{"compound": "an O vacancy with added H near the interface of SiO2 on Si(001) (model 2)", "system": "0.8 Å into the Si from interface 1", "method": "r2SCAN", "remark": "one site in one model; the passivant doesn't stay bonded at the defect; this method missed its lab check", "Si-H bond distance, charge state 0 [angstrom]": 1.492, "ν̃_harm(Si-H), charge state 0 [cm^-1]": 2154, "anharmonic Si–H stretching frequency, charge state 0 [cm^-1]": 2081, "harmonic Si-D stretch wavenumber at charge state 0 [cm^-1]": 1550, "anharmonic Si-deuterium stretching vibrational frequency in the 0 charge state [cm^-1]": 1512}
{"compound": "Si dangling bond (backed by three C) with added H near the interface of nitrided SiO2 on the polar faces of 4H-SiC", "system": "0.7 Å into the 4H-SiC from interface 1, the Si face, (0001), of 4H-SiC against nitrided SiO2", "method": "r2SCAN", "remark": "one site in one model; this method missed its lab check", "Si-H bond distance, charge state 0 [angstrom]": 1.481, "ν̃_harm(Si-H), charge state 0 [cm^-1]": 2224, "anharmonic Si–H stretching frequency, charge state 0 [cm^-1]": 2157, "harmonic Si-D stretch wavenumber at charge state 0 [cm^-1]": 1600, "anharmonic Si-deuterium stretching vibrational frequency in the 0 charge state [cm^-1]": 1565}
{"compound": "Si dangling bond (backed by three N) with added H near the interface of SiO2 on Si3N4 (model 2)", "system": "2.3 Å into the amorphous Si3N4 from interface 1", "method": "r2SCAN", "remark": "one site in one model; this method missed its lab check", "Si-H bond distance, charge state 0 [angstrom]": 1.461, "ν̃_harm(Si-H), charge state 0 [cm^-1]": 2327, "anharmonic Si–H stretching frequency, charge state 0 [cm^-1]": 2260, "harmonic Si-D stretch wavenumber at charge state 0 [cm^-1]": 1675, "anharmonic Si-deuterium stretching vibrational frequency in the 0 charge state [cm^-1]": 1639}